gaseous BaF, name: barium monofluoride by ωB97M-V without VV10//ωB97X-D3(BJ) -> permanent dipole moment (PDM) 2.73 D
isolated neutral Sr–Os diatomic system, lowest state found, a positive value means Os is the positive end of the dipole by scalar-relativistic r2SCAN -> μ(R = 0.35 Å) -2.20 D, μ(R = 0.4 Å) -3.16 D, μ(R = 0.45 Å) -3.16 D, μ(R = 0.5 Å) 0.69 D, μ(R = 0.6 Å) 2.91 D, μ(R = 0.7 Å) 1.91 D
gaseous Te(iBu)Cl by PBE0-D3(BJ) -> dipole moment of the molecule, μ 2.53 D, highest occupied molecular orbital (HOMO) energy -6.13 eV, calculated H-L gap 3.98 eV, zero-point vibrational energy (ZPVE) 322.6 kJ mol⁻¹, S°_298 398 J/(mol K), harmonic wavenumber of the most intense infrared absorption 3126 cm-1
isolated neutral Mg–Si diatomic system, lowest state found, a positive value means Si is the positive end of the dipole by scalar-relativistic r2SCAN -> μ(R = 2.4 Å) -3.27 D
gaseous GeCl3Br by PBE0-D3(BJ) -> dipole moment of the molecule, μ 0.41 D, highest occupied molecular orbital (HOMO) energy -9.18 eV, calculated H-L gap 6.49 eV, zero-point vibrational energy (ZPVE) 13.8 kJ mol⁻¹, S°_298 371 J/(mol K), harmonic wavenumber of the most intense infrared absorption 451 cm-1
gaseous SbCl2(OH) by PBE0-D3(BJ) -> dipole moment of the molecule, μ 1.46 D, highest occupied molecular orbital (HOMO) energy -8.61 eV, calculated H-L gap 6.91 eV, zero-point vibrational energy (ZPVE) 40.7 kJ mol⁻¹, S°_298 345 J/(mol K), harmonic wavenumber of the most intense infrared absorption 645 cm-1
gaseous Mo(OH)2I2 by ωB97X-D3(BJ) -> electric dipole magnitude 1.57 D
isolated neutral K–Re diatomic system, lowest state found, a positive value means Re is the positive end of the dipole by scalar-relativistic r2SCAN -> μ(R = 0.3 Å) -3.35 D, μ(R = 0.35 Å) -1.95 D, μ(R = 0.4 Å) -1.61 D, μ(R = 0.45 Å) -1.73 D, μ(R = 0.5 Å) -1.74 D, μ(R = 0.6 Å) -1.15 D
gaseous RuO3 by ωB97X-D3(BJ) -> electric dipole magnitude 0.00 D
an isolated pair of neutral P and Pt atoms, lowest electronic state found, positive if the Pt end is positive by scalar-relativistic r2SCAN -> μ(R = 0.25 Å) -3.79 D, μ(R = 0.3 Å) -4.03 D, μ(R = 0.35 Å) -3.91 D, μ(R = 0.4 Å) -2.69 D, μ(R = 0.45 Å) -2.04 D, μ(R = 0.5 Å) -1.40 D
an isolated pair of neutral Na and Kr atoms, lowest electronic state found, positive if the Kr end is positive by scalar-relativistic r2SCAN -> μ(R = 3 Å) 1.91 D, μ(R = 3.25 Å) 1.45 D, μ(R = 3.5 Å) 1.03 D
an isolated pair of neutral Ba and Hf atoms, lowest electronic state found, positive if the Hf end is positive by scalar-relativistic r2SCAN -> μ(R = 0.9 Å) -5.71 D, μ(R = 1 Å) -4.53 D, μ(R = 1.1 Å) -3.23 D, μ(R = 1.2 Å) -2.15 D, μ(R = 1.3 Å) -1.19 D, μ(R = 1.4 Å) -1.02 D
gaseous SiCl2(thf), thf: tetrahydrofuran by PBE0-D3(BJ) -> dipole moment of the molecule, μ 6.36 D, highest occupied molecular orbital (HOMO) energy -6.36 eV, calculated H-L gap 5.87 eV, zero-point vibrational energy (ZPVE) 322.3 kJ mol⁻¹, S°_298 412 J/(mol K), harmonic wavenumber of the most intense infrared absorption 441 cm-1
isolated neutral Na–Fe diatomic system, lowest state found, a positive value means Fe is the positive end of the dipole by scalar-relativistic r2SCAN -> μ(R = 1 Å) -2.66 D, μ(R = 1.1 Å) -3.00 D, μ(R = 1.2 Å) -2.67 D, μ(R = 1.3 Å) -2.47 D, μ(R = 1.4 Å) -3.31 D, μ(R = 1.5 Å) -3.12 D
isolated neutral Mg–Pb diatomic system, lowest state found, a positive value means Pb is the positive end of the dipole by scalar-relativistic r2SCAN -> μ(R = 0.6 Å) 2.72 D, μ(R = 0.7 Å) 2.21 D, μ(R = 0.8 Å) 0.60 D, μ(R = 0.9 Å) -0.78 D, μ(R = 1 Å) -0.84 D, μ(R = 1.1 Å) -0.79 D
gaseous Ge(allyl)Cl3 by PBE0-D3(BJ) -> dipole moment of the molecule, μ 2.74 D, highest occupied molecular orbital (HOMO) energy -7.83 eV, calculated H-L gap 6.26 eV, zero-point vibrational energy (ZPVE) 197.0 kJ mol⁻¹, S°_298 425 J/(mol K), harmonic wavenumber of the most intense infrared absorption 434 cm-1
gaseous AlMe2(CF3) by PBE0-D3(BJ) -> dipole moment of the molecule, μ 3.24 D, highest occupied molecular orbital (HOMO) energy -8.24 eV, calculated H-L gap 6.99 eV, zero-point vibrational energy (ZPVE) 221.1 kJ mol⁻¹, S°_298 422 J/(mol K), harmonic wavenumber of the most intense infrared absorption 1046 cm-1
an isolated pair of neutral Xe and W atoms, lowest electronic state found, positive if the W end is positive by scalar-relativistic r2SCAN -> μ(R = 0.9 Å) -4.88 D, μ(R = 1 Å) -3.78 D, μ(R = 1.1 Å) -2.58 D, μ(R = 1.2 Å) -1.78 D, μ(R = 1.3 Å) -1.31 D, μ(R = 1.4 Å) -0.70 D
gaseous [GaH2(OEt)]2 by PBE0-D3(BJ) -> dipole moment of the molecule, μ 0.05 D, highest occupied molecular orbital (HOMO) energy -7.61 eV, calculated H-L gap 7.25 eV, zero-point vibrational energy (ZPVE) 448.5 kJ mol⁻¹, S°_298 468 J/(mol K), harmonic wavenumber of the most intense infrared absorption 695 cm-1
gaseous AlCl2(OtBu) by PBE0-D3(BJ) -> dipole moment of the molecule, μ 2.27 D, highest occupied molecular orbital (HOMO) energy -8.49 eV, calculated H-L gap 7.47 eV, zero-point vibrational energy (ZPVE) 340.1 kJ mol⁻¹, S°_298 430 J/(mol K), harmonic wavenumber of the most intense infrared absorption 1105 cm-1
isolated neutral Be–Ag diatomic system, lowest state found, a positive value means Ag is the positive end of the dipole by scalar-relativistic r2SCAN -> μ(R = 1.5 Å) 0.58 D, μ(R = 1.6 Å) 0.65 D, μ(R = 1.8 Å) 0.73 D, μ(R = 2 Å) 0.74 D
gaseous MoH2F4, name: tetrafluorodihydridomolybdenum by ωB97M-V without VV10//ωB97X-D3(BJ) -> permanent dipole moment (PDM) 1.32 D
an isolated pair of neutral F and Na atoms, lowest electronic state found, positive if the Na end is positive by scalar-relativistic r2SCAN -> μ(R = 0.35 Å) -0.73 D, μ(R = 0.4 Å) -1.59 D, μ(R = 0.45 Å) -2.29 D, μ(R = 0.5 Å) -2.69 D, μ(R = 0.6 Å) -3.06 D, μ(R = 0.7 Å) -3.22 D
gaseous [WOCl4]2 by PBE0-D3(BJ) -> dipole moment of the molecule, μ 0.01 D, highest occupied molecular orbital (HOMO) energy -9.07 eV, calculated H-L gap 4.07 eV, zero-point vibrational energy (ZPVE) 49.1 kJ mol⁻¹, S°_298 588 J/(mol K), harmonic wavenumber of the most intense infrared absorption 1091 cm-1
isolated neutral Te–Au diatomic system, lowest state found, a positive value means Au is the positive end of the dipole by scalar-relativistic r2SCAN -> μ(R = 1.5 Å) 0.83 D, μ(R = 1.6 Å) 1.12 D, μ(R = 1.8 Å) 1.44 D, μ(R = 2 Å) 1.56 D, μ(R = 2.2 Å) 1.56 D, μ(R = 2.4 Å) 1.49 D
isolated neutral H–Ga diatomic system, lowest state found, a positive value means Ga is the positive end of the dipole by scalar-relativistic r2SCAN -> μ(R = 0.6 Å) -0.39 D, μ(R = 0.7 Å) -2.22 D, μ(R = 0.8 Å) -2.31 D, μ(R = 0.9 Å) -2.24 D, μ(R = 1 Å) -2.06 D, μ(R = 1.1 Å) -1.79 D
gaseous GeF4(OMe2), name: (dimethyl ether)tetrafluorogermanium by ωB97M-V without VV10//ωB97X-D3(BJ) -> permanent dipole moment (PDM) 5.63 D
gaseous ZnMe2(C2H4) by PBE0-D3(BJ) -> dipole moment of the molecule, μ 0.73 D, highest occupied molecular orbital (HOMO) energy -7.01 eV, calculated H-L gap 6.47 eV, zero-point vibrational energy (ZPVE) 321.5 kJ mol⁻¹, S°_298 428 J/(mol K), harmonic wavenumber of the most intense infrared absorption 990 cm-1
gaseous TeMe(iBu) by PBE0-D3(BJ) -> dipole moment of the molecule, μ 1.50 D, highest occupied molecular orbital (HOMO) energy -5.65 eV, calculated H-L gap 5.19 eV, zero-point vibrational energy (ZPVE) 416.5 kJ mol⁻¹, S°_298 400 J/(mol K), harmonic wavenumber of the most intense infrared absorption 3121 cm-1
isolated neutral Rh–Ba diatomic system, lowest state found, a positive value means Ba is the positive end of the dipole by scalar-relativistic r2SCAN -> μ(R = 0.35 Å) -1.32 D, μ(R = 0.4 Å) -1.02 D, μ(R = 0.45 Å) 0.34 D, μ(R = 0.5 Å) 1.75 D, μ(R = 0.6 Å) -1.24 D, μ(R = 0.7 Å) 2.85 D
gaseous Mn(CO), name: carbonylmanganese by ωB97M-V without VV10//ωB97X-D3(BJ) -> permanent dipole moment (PDM) 0.11 D
gaseous SiCl2(py), name: dichloro(pyridine)silicon by ωB97M-V without VV10//ωB97X-D3(BJ) -> permanent dipole moment (PDM) 8.03 D